Calculated properties

InAlPSb [P-4m2] by PBEsol -> lowest optical phonon at the zone centre (negative if imaginary) 46.31 cm⁻¹
PbGe4 [R-3m] by PET-OMAD-S (machine-learned potential) -> lowest optical phonon at the zone centre (negative if imaginary) 12.43 cm⁻¹
Hf2Ir2Co2InAl [P-4m2] by PET-OMat-S (machine-learned potential) -> lowest optical phonon at the zone centre (negative if imaginary) 92.33 cm⁻¹
intermetallic RuIr8 [I4/mmm] by MACE-MPA-0 (machine-learned potential) -> lowest optical phonon at the zone centre (negative if imaginary) 111.7 cm⁻¹
intermetallic Cr4Fe [I4/m] by MACE-MPA-0 (machine-learned potential) -> lowest optical phonon at the zone centre (negative if imaginary) 133.2 cm⁻¹
Si4Ge3Sn [Pmm2], +1.5% biaxial strain in the (010) plane by SevenNet-l3i5 (machine-learned potential) -> lowest optical phonon at the zone centre (negative if imaginary) 78.77 cm⁻¹
magnesium tin zinc telluride MgSn2ZnTe4 [Pmm2] by PET-OMAD-S (machine-learned potential) -> lowest optical phonon at the zone centre (negative if imaginary) 25.70 cm⁻¹
Al2WO6 [P-31m] by PBEsol -> lowest optical phonon at the zone centre (negative if imaginary) 261.1 cm⁻¹
NiCuAl [Imma] by MACE-MPA-0 (machine-learned potential) -> lowest optical phonon at the zone centre (negative if imaginary) -102.3 cm⁻¹
YBrClI [P-1] by PBEsol -> lowest optical phonon at the zone centre (negative if imaginary) 44.71 cm⁻¹
copper zinc arsenide CuZnAs [P63mc] by SevenNet-0 (machine-learned potential) -> lowest optical phonon at the zone centre (negative if imaginary) -50.73 cm⁻¹
magnesium zinc cadmium oxide Mg2ZnCdO4 [C2/m] by MACE-MPA-0 (machine-learned potential) -> lowest optical phonon at the zone centre (negative if imaginary) 110.4 cm⁻¹
intermetallic Fe5NiPt6 [Immm] by SevenNet-l3i5 (machine-learned potential) (remark: not the ground state) -> lowest optical phonon at the zone centre (negative if imaginary) 28.25 cm⁻¹
ZrCu4Ga [F-43m] by PBEsol -> lowest optical phonon at the zone centre (negative if imaginary) 81.02 cm⁻¹
K2CdCl4 [C2/m] by PBEsol -> lowest optical phonon at the zone centre (negative if imaginary) 61.91 cm⁻¹, mean electronic relative permittivity 2.969, long-wavelength refractive index (mean over directions) 1.723
magnesium copper fluoride Mg2CuF8 [C2/m] by SevenNet-0 (machine-learned potential) -> lowest optical phonon at the zone centre (negative if imaginary) 48.11 cm⁻¹